Calculated properties

a mean-field microkinetic model on r2SCAN+rVV10//rev-vdW-DF2 (worse than guessing on published processes) run on MoBr₄/SiH₃Cl thermal ALD of MoSi₂ on Mo/Si-terminated tetragonal MoSi₂(110), doses: 10 Pa for 2 s then 100 Pa for 10 s, with 5 s purges (remark: this model missed its lab check; growth from the precursor alone may be false; no growth of MoSi2; that may be false, as this functional puts deposition too far uphill) finished: net growth per cycle of molybdenum at a deposition temperature of 100 °C = 0.00 atoms/nm², net growth per cycle of silicon at a deposition temperature of 100 °C = 0.00 atoms/nm², net growth per cycle of molybdenum at a deposition temperature of 200 °C = 0.00 atoms/nm², net growth per cycle of silicon at a deposition temperature of 200 °C = 0.00 atoms/nm², net growth per cycle of molybdenum at a deposition temperature of 300 °C = 0.00 atoms/nm², net growth per cycle of silicon at a deposition temperature of 300 °C = 0.00 atoms/nm²
a mean-field microkinetic model on optB88-vdW//rev-vdW-DF2 (worse than guessing on published processes) run on thermal ALD of Mo₅Si₃ on Si-terminated Mo₅Si₃(110) using MoH2Cp2 and SiH₄ dosed in that order, doses: 10 Pa for 2 s then 100 Pa for 10 s, with 5 s purges (remark: this model missed its lab check; the model has no sink for the precursor's carbon, so any that stays limits growth; no growth of Mo5Si3, with solid SiC favoured; that may be false, as this functional puts deposition too far uphill) finished: net growth per cycle of molybdenum at a deposition temperature of 400 °C = 0.00 atoms/nm², net growth per cycle of silicon at a deposition temperature of 400 °C = 0.00 atoms/nm²
a mean-field microkinetic model on r2SCAN+rVV10//rev-vdW-DF2 (worse than guessing on published processes) run on thermal ALD of Mo on Mo(111) from MoH2Cp2, then NH3, doses: 10 Pa for 2 s then 100 Pa for 10 s, with 5 s purges (remark: this model missed its lab check; the precursor already loosens a ligand as it lands; the model has no sink for the precursor's carbon, so any that stays limits growth; saturation is unsure, as dense layers rebuild the surface; no growth of Mo, with solid C favoured; that may be false, as this functional puts deposition too far uphill) finished: net growth per cycle of molybdenum at a deposition temperature of 100 °C = 0.00 atoms/nm², net growth per cycle of molybdenum at a deposition temperature of 200 °C = 0.00 atoms/nm²
a mean-field microkinetic model on r2SCAN+rVV10//rev-vdW-DF2 (worse than guessing on published processes) run on thermal ALD of Mo2N on Mo/N-terminated β-Mo2N(001) from MoH2Cp2, then (CH3)3CNH2, doses: 10 Pa for 2 s then 100 Pa for 10 s, with 5 s purges (remark: this model missed its lab check; the model lacks some of a nitride's states, so a lack of growth may be false; the precursor already loosens a ligand as it lands; the model has no sink for the precursor's carbon, so any that stays limits growth; no growth of Mo2N, with solid C favoured; that may be false, as this functional puts deposition too far uphill) finished: net growth per cycle of molybdenum at a deposition temperature of 100 °C = 0.00 atoms/nm², net growth per cycle of nitrogen at a deposition temperature of 100 °C = 0.00 atoms/nm², net growth per cycle of molybdenum at a deposition temperature of 200 °C = 0.0062 atoms/nm², net growth per cycle of nitrogen at a deposition temperature of 200 °C = 0.00 atoms/nm², net growth per cycle of molybdenum at a deposition temperature of 300 °C = 0.00 atoms/nm², net growth per cycle of nitrogen at a deposition temperature of 300 °C = 0.00 atoms/nm²